With r2SCAN+rVV10, we obtain for the reaction O-H* + Hf(NMe2)4 → O-Hf(NMe2)3* + HNMe2 (Hf(NMe2)4 = tetrakis(dimethylamido)hafnium) at a full inhibitor layer of trimethoxy(phenyl)silane (bound by SiPh(OMe)3 + H* → SiC8H11O2* + CH4O; 2.1 per nm²) on amorphous SiO2 with 4.1 OH per nm² (1.45 nm² cell) (remark: not checked against measurements; one patch of a glass that a learned potential made; the slab has a lower form; the top may be a constrained point on the way into the layer) a transition-state energy (relative to the separated reactants) of -0.32 eV and an activation barrier (from the adsorbed state) of 0.55 eV.